First-principles data

Task: estimate the r²SCAN result for La2PdZnAs2O2 (No. 115).
Answer: density of states within about 0.4 eV of the Fermi level 0.378 states/eV per atom

Task: estimate the mBEEF result for neutral V(Ca) (site 1 of 2) in Ca4HfNb3N8 (No. 166) (32-atom supercell).
Answer: density of states within about 0.4 eV of the Fermi level 0.248 states/eV per atom

Task: estimate the PBEsol+D3(BJ) result for neutral V(Te) in La5Si2Te (No. 69) (32-atom supercell).
Answer: density of states within about 0.4 eV of the Fermi level 1.132 states/eV per atom

Task: estimate the BEEF-vdW result for N(C) (next to 6 Zr) in HfZr3Al2C2 (No. 156) (substitution level 1/8).
Answer: density of states within about 0.4 eV of the Fermi level 0.359 states/eV per atom

Task: estimate the PBEsol result for Zr substituting for Nb (8-fold site) in Nb3Ru4In (R-3m) (1 in 12).
Answer: density of states within about 0.4 eV of the Fermi level 0.946 states/eV per atom

Q: What does HSE06 give for Y6PdCu5 (No. 65)?
A: The density of states within about 0.4 eV of the Fermi level is 0.536 states/eV per atom.

Q: What does SG4 give for BaSrAu3 (No. 38)?
A: The density of states within about 0.4 eV of the Fermi level is 0.443 states/eV per atom.

Task: estimate the HISS result for Sr2CaPd3Sb4 (C222).
Answer: density of states within about 0.4 eV of the Fermi level 0.347 states/eV per atom